DFT results

formula; space group; system; method; remark; result
Ti2V2W3; R-3m; neutral V-on-W antisite (8-fold site), 28-atom cell, from the pure elements; r2SCAN+rVV10; -; formation energy E_f 0.2 eV
La2AgAs2S; C2/m, no. 12; -; BEEF-vdW; doubtful: it includes the strain energy of another functional's geometry; formation enthalpy -1.3 eV/atom
Cd6SSe2Te3; Cm, no. 8; -; HSE06; -; formation enthalpy -0.7 eV/atom
InB4P3Sb2; Cm, no. 8; -; r2SCAN+rVV10; -; "reflectivity at 589 nm 32.84 %; refractive index at 589 nm 3.677; Im(ñ) at 589 nm 0.155; refractive index at 193 nm 1.783; Im(ñ) at 193 nm 2.898"
Hf3Co2Ni4Si6; C2/m, no. 12; neutral Si vacancy (site 1 of 3), 45-site supercell, all Δμ = 0 relative to the elemental phases; r2SCAN; -; formation energy E_f 3.1 eV
NbWS3Se; -; neutral Se-on-S antisite (site 2 of 3) in a sheet, 36-site supercell, all Δμ = 0 relative to the elemental phases; rMS-RPBEl; doubtful: it includes the strain energy of another functional's geometry; formation energy E_f 0.3 eV
Ti5CrN6; C2/m, no. 12; substitutional W on the Ti site (site 3 of 3), 1 out of 15; PBEsol+DMFT; not the ground state; "largest long-lived d-shell local moment in the paramagnetic state 1.362 μB; maximum equal-time d-shell moment 2.137 μB"
VRuGa; I4mm, no. 107; (1 1 0) slab, 10.6-Å-thick slab; HSE06; doubtful: it includes the strain energy of another functional's geometry; surface energy per unit area 1.8 J/m²